Crystal & Space group & Functional & Result \\
\hline
SrCaSi & Pnma & r2SCAN & D$_{calc}$ 2.85 g/cc; energy relative to competing phases -19 meV per atom; cohesive energy per atom 3.40 eV/atom \\
Ag2CdSiTe2Se2 & C2 & r2SCAN+rVV10 & E$_f$ -0.29 eV/atom \\
tetragonal Co2 Dy1 Ge2 (116) & I4/mmm & r2SCAN & WF 4.16 eV \\
YAgTe2 & R-3m & r2SCAN+rVV10 & E$_f$ -1.02 eV/atom \\